{"formula": "interstitial H in non-crystalline In-W oxide of metal ratio In:W = 5:1", "case": "165-atom model no. 1", "xc": "DD-PBE0 + transition-state theory with r2SCAN prefactors", "remark": "a learned potential made the glass; the activation energy is too high, to judge by measurements on In-Ga-Zn oxides", "activation energy of the defect's diffusivity at charge +1, 100 to 400 °C [eV]": 1.32, "log₁₀(D₀ / cm² s⁻¹) for charge state +1, 100–400 °C": -1.3}
{"formula": "interstitial hydrogen in amorphous indium aluminum zinc oxide (In:Al:Zn = 3:1:2)", "case": "154-atom model no. 5", "xc": "DD-PBE0 + transition-state theory with r2SCAN prefactors", "remark": "a learned potential made the glass; the activation energy is too high, to judge by measurements on In-Ga-Zn oxides", "activation energy of the defect's diffusivity at charge +1, 100 to 400 °C [eV]": 1.16, "log₁₀(D₀ / cm² s⁻¹) for charge state +1, 100–400 °C": -1.9}
{"formula": "interstitial H in amorphous Sn-Zn oxide (Sn:Zn = 1:2)", "case": "154-atom sample no. 6", "xc": "HISS + transition-state theory with r2SCAN prefactors", "remark": "a learned potential made the glass; the activation energy is too high, to judge by measurements on In-Ga-Zn oxides", "activation energy of the defect's diffusivity at charge +1, 100 to 400 °C [eV]": 1.26, "log₁₀(D₀ / cm² s⁻¹) for charge state +1, 100–400 °C": -0.9}
{"formula": "interstitial H in non-crystalline Sn-Zn oxide of metal ratio Sn:Zn = 1:1", "case": "155-atom model no. 6", "xc": "HSE06 (relaxed in HSE06) + transition-state theory with r2SCAN prefactors", "remark": "a learned potential made the glass; the activation energy is too high, to judge by measurements on In-Ga-Zn oxides", "activation energy of the defect's diffusivity at charge +1, 100 to 400 °C [eV]": 1.13, "log₁₀(D₀ / cm² s⁻¹) for charge state +1, 100–400 °C": -1.2}